{"compound": "BiTlLiK", "space_group": "R3m, No. 160", "method": "PBEsol+D3(BJ)", "remark": "doubtful: it relaxed to a cell whose proportions differ from the given one's by over 8%", "shear modulus (Hill average) [GPa]": 9.73, "Young's modulus (Hill average) [GPa]": 25.37, "elastic constant C11 [GPa]": 40.63, "elastic constant C12 [GPa]": 18.85, "elastic constant C13 [GPa]": 16.97, "elastic constant C33 [GPa]": 20.89}
{"compound": "La2Sc2In2O", "space_group": "I4/mmm", "method": "DFT (r2SCAN)", "volume [Å³/atom]": 25}
{"compound": "Mo3Mg", "space_group": "Pm-3n", "system": "on the lattice of Mo3Zn", "method": "DFT (PBEsol)", "Poisson's ratio (Hill average)": 0.316, "longitudinal speed of sound in a polycrystal [km/s]": 6.683, "transverse speed of sound in a polycrystal [km/s]": 3.466, "elastic Debye temperature [K]": 471.4}
{"compound": "Sc8AsP3Te4", "space_group": "R-3m, No. 166", "method": "PET-OMAD-S (machine-learned potential)", "volume [Å³/atom]": 21}